DFT results

gaseous Pt(OH)(dmap)⁺, doublet, cation of: (1-dimethylamino-2-propoxo)(hydroxo)platinum by ωB97X-D3(BJ) -> shortest Pt–O bond length (central atom to ligand) 1.873 angstrom, maximum centre-to-ligand Pt–O distance 1.902 angstrom, Pt–N interatomic distance 1.991 angstrom, smallest N–Pt–O bond angle 87 deg, largest N–Pt–O bond angle 93 deg, O–Pt–O angle 178 deg